Simulation summary

According to PBEsol on r2SCAN geometries, an extra Co atom in amorphous TiSi2O6 (charge +3, Fermi level at mid-gap, mean over cells' lowest sites) (remark: not checked against measurements; a learned potential made the glass) has a dissolution energy relative to bulk Co of 2.98 eV and a solution energy referenced to the isolated Co atom of -2.85 eV.
At the r²SCAN level, a calcium-for-molybdenum substitution (Ca_Mo) in Mo3Al (space group #223) (rich limits from the elemental reference phases or the onset of spontaneous vacancy formation, neglecting secondary compound phases) (remark: not checked against measurements) shows a defect formation energy of dissolved Ca, Mo-rich chemical potentials, bulk Ca reference of 3.46 eV and a defect formation energy of dissolved Ca, Al-rich chemical potentials, bulk Ca reference of 3.12 eV.
According to r²SCAN, a molybdenum interstitial defect (Mo_i) in Ta2AlC (space group #194) (remark: not checked against measurements) has a dissolution energy of Mo, referenced to bulk Mo of 2.72 eV.
According to r²SCAN, a bismuth-for-boron substitution (Bi_B) in HfB2 (space group #191) (remark: not checked against measurements; may not be converged with the cell's size) has a dissolution energy of Bi with elemental bulk Bi and B as reference states of 11.77 eV.
According to RPBE on r2SCAN geometries, an Sb atom dissolved interstitially in amorphous Ru70Ta30 (relaxation started from the biggest holes in the network, averaged over sites) (remark: not checked against measurements; a learned potential made the glass) has a dissolution energy relative to bulk Sb of 0.44 eV.
According to r²SCAN, Ru on Si's site in RhSi (space group Pnma) (remark: not checked against measurements) has a dissolution energy of Ru with elemental bulk Ru and Si as reference states of 3.96 eV.
At the RPBE on r2SCAN geometries level, a lanthanum-for-nickel substitution (La_Ni) in NiSi2 (space group #225) (rich limits from the elemental reference phases or the onset of spontaneous vacancy formation, neglecting secondary compound phases) (remark: not checked against measurements) shows a defect formation energy of dissolved La, Ni-rich chemical potentials, bulk La reference of 5.02 eV and a defect formation energy of dissolved La, Si-rich chemical potentials, bulk La reference of 4.08 eV.
At the optB86b-vdW on r2SCAN geometries level, a lanthanum-for-aluminum substitution (La_Al) in Ru2Al3 (space group #139) (lowest-energy inequivalent site) (remark: not checked against measurements) shows a dissolution energy of La with elemental bulk La and Al as reference states of 2.97 eV.
At the HSE06 on r2SCAN geometries level, an Pt atom dissolved interstitially in amorphous Al2O3 (+4 charge state, Fermi level at the middle of the gap, averaged over supercells using the most stable site in each) (remark: not checked against measurements; a learned potential made the glass; charge or spin leaves the guest in some cells; an electronic state is unsure) shows a solution energy referenced to the isolated Pt atom of 3.28 eV.
At the PBEsol on r2SCAN geometries level, a sodium-for-ruthenium substitution (Na_Ru) in RuTi (space group #221) (rich limits from the elemental reference phases or the onset of spontaneous vacancy formation, neglecting secondary compound phases) (remark: not checked against measurements) shows a defect formation energy of dissolved Na, Ru-rich chemical potentials, bulk Na reference of 4.12 eV and a defect formation energy of dissolved Na, Ti-rich chemical potentials, bulk Na reference of 2.61 eV.
According to PBEsol on r2SCAN geometries, an Ta atom dissolved interstitially in amorphous SiO2 (+2 charge state, Fermi level at the middle of the gap, averaged over supercells using the most stable site in each) (remark: not checked against measurements; a learned potential made the glass) has a dissolution energy relative to bulk Ta of 4.58 eV and a solution energy referenced to the isolated Ta atom of -4.35 eV.
At the r²SCAN level, Cl trapped at a vacancy of Nb in Nb2N (space group #162) (Cl coordination: 5 Nb + 4 N, incl. E_f of the Nb vacancy, μ_Cl from Cl2(g), μ_Nb from elemental Nb) (remark: not checked against measurements) shows a solution energy E_sol excluding zero-point energy of 2.80 eV and an E_sol (with ZPE) of 2.83 eV.
At the r²SCAN level, an Ir atom dissolved interstitially in amorphous La2Hf2O7 (+3 charge state, Fermi level at the middle of the gap, averaged over supercells using the most stable site in each) (remark: not checked against measurements; a learned potential made the glass; the glass settled further in some cells) shows a dissolution energy relative to bulk Ir of 3.89 eV and a solution energy referenced to the isolated Ir atom of -3.21 eV.
At the PBEsol on r2SCAN geometries level, an iridium-for-tantalum substitution (Ir_Ta) in TaN (space group #189) (lowest of the nonequivalent sites, elemental-reference or zero-vacancy-energy bounds for the rich limits, equilibrium with other compounds disregarded) (remark: not checked against measurements; may not be converged with the cell's size) shows a defect formation energy of dissolved Ir, Ta-rich chemical potentials, bulk Ir reference of 3.91 eV and a defect formation energy of dissolved Ir, N-rich chemical potentials, bulk Ir reference of 1.22 eV.
At the r²SCAN level, Nb on Zr's site in ZrC (space group Fm-3m) (remark: not checked against measurements) shows a dissolution energy of Nb with elemental bulk Nb and Zr as reference states of 0.49 eV.
At the RPBE on r2SCAN geometries level, a nickel-for-nitrogen substitution (Ni_N) in Ta5N6 (space group #193) (remark: not checked against measurements) shows a solution energy of Ni relative to bulk Ni and N2 of 2.60 eV.
According to PBEsol on rescaled r2SCAN geometries, O trapped at a vacancy of C in NbC (space group #225) (vacancy creation plus O insertion beside 6 Nb, H2O dissociating to supply O and give off H2, removed C at the pure element's chemical potential) (remark: not checked against measurements; the defect's cell may have distorted, which slightly raises its energy) has a solution energy E_sol excluding zero-point energy of -0.14 eV and an energy of dissolution (r2SCAN ZPVE included) of -0.38 eV.
At the optB86b-vdW on r2SCAN geometries level, Rh on N's site in MoN (space group Pnma) (rich limits set by the pure elements or spontaneous vacancies, ignoring other compounds) (remark: not checked against measurements; the perfect host can distort, which makes this less sure) shows a defect formation energy of dissolved Rh, Mo-rich chemical potentials, bulk Rh reference of 4.66 eV and a defect formation energy of dissolved Rh, N-rich chemical potentials, bulk Rh reference of 5.74 eV.
At the r²SCAN level, F trapped at a vacancy of W in WSi2 (space group I4/mmm) (F next to 1 Si, including the vacancy's formation, F taken from F2 gas, removed W referred to the pure element) (remark: not checked against measurements; vacancy energies converge slowly with the cell's size in this crystal) shows a solution energy E_sol excluding zero-point energy of 1.48 eV and an E_sol (with ZPE) of 1.51 eV.
At the HSE06 on r2SCAN geometries level, one excess Y atom in organosilicate low-k dielectric (SiCOH) with 1/4 of bridges as CH2 (+3 charge state, Fermi level at the middle of the gap, averaged over supercells using the most stable site in each) (remark: not checked against measurements; the glass is a bond-switching model) shows a solution energy referenced to the isolated Y atom of -1.82 eV.
At the DD-PBE0 on r2SCAN geometries level, an extra Au atom in amorphous HfSiO4 (charge +1, Fermi level at mid-gap, mean over cells' lowest sites) (remark: not checked against measurements; a learned potential made the glass) shows a solution energy referenced to the isolated Au atom of -1.49 eV.
At the PBEsol on r2SCAN geometries level, interstitial Mg in amorphous SiOCN containing 11% H (for q = 0, averaged over cells with only the lowest-energy site of each counted) (remark: not checked against measurements; the glass is a bond-switching model; the glass settled further in some cells) shows a dissolution energy relative to bulk Mg of -0.07 eV and a solution energy referenced to the isolated Mg atom of -1.79 eV.
At the PBE0-D3(BJ) on r2SCAN+rVV10 geometries level, one Ar atom in GeSe in the amorphous state (most stable site in a single supercell, center 2.74 Å from the nearest unperturbed host atom, shortest guest–host distance d(Ar–Se) = 3.34 Å) (remark: not checked against measurements; a learned potential made the glass) shows an energy of solution from the gas phase (negative if energetically favourable) of 0.19 eV.
At the r2SCAN+rVV10 on rescaled r2SCAN geometries level, a phosphorus interstitial defect (P_i) in W (space group #223) (ground-state site, P–W coordination number 5, phosphorus uptake from PH3 with H2 evolution) (remark: not checked against measurements) shows a solution energy E_sol excluding zero-point energy of 3.86 eV and an energy of dissolution (r2SCAN ZPVE included) of 3.71 eV.